First-principles data

MACE-MPA-0 (machine-learned potential) run on Al2V3MnB4 (Cm) finished: S-wave velocity of the polycrystalline material = 5.342 km s⁻¹, θ_D from elastic constants = 820.4 K
MACE-MPA-0 (machine-learned potential) run on CsRbPtCl6 (F-43m) finished: S-wave velocity of the polycrystalline material = 1.293 km s⁻¹, θ_D from elastic constants = 133.7 K
MACE-MPA-0+D3(BJ) (machine-learned potential) run on Zn2GaAlIn2O8 (C2/m) finished: S-wave velocity of the polycrystalline material = 3.422 km s⁻¹, θ_D from elastic constants = 504.4 K
PBE run on Bi2Ag2K3Cs (Pm) finished: S-wave velocity of the polycrystalline material = 1.141 km s⁻¹, θ_D from elastic constants = 111.5 K
PET-OMAD-S (machine-learned potential) run on SnSi3S8 (C2) finished: S-wave velocity of the polycrystalline material = 2.048 km s⁻¹, θ_D from elastic constants = 236.6 K
PET-OMat-S (machine-learned potential) run on Li2SeS (P6_3mc) finished: S-wave velocity of the polycrystalline material = 2.346 km s⁻¹, θ_D from elastic constants = 298.1 K
PBE run on InScY2N4 (Cm) finished: S-wave velocity of the polycrystalline material = 3.976 km s⁻¹, θ_D from elastic constants = 551.1 K
PET-OMat-S+D3(BJ) (machine-learned potential) run on GaAlIn2S6 (R3) finished: S-wave velocity of the polycrystalline material = 2.505 km s⁻¹, θ_D from elastic constants = 310.6 K
PBEsol run on MoSnO5 (Pmc2_1) finished: S-wave velocity of the polycrystalline material = 1.646 km s⁻¹, θ_D from elastic constants = 215.1 K
PBE run on Sn4Au4ScLu3 (P-43m) finished: S-wave velocity of the polycrystalline material = 1.998 km s⁻¹, θ_D from elastic constants = 229.4 K
SevenNet-0 (machine-learned potential) run on SnGeSi2O8 (C2) finished: S-wave velocity of the polycrystalline material = 2.736 km s⁻¹, θ_D from elastic constants = 349.1 K
PET-OMat-S (machine-learned potential) run on Ga2Ta6ZnBe (Amm2) finished: S-wave velocity of the polycrystalline material = 2.624 km s⁻¹, θ_D from elastic constants = 344.2 K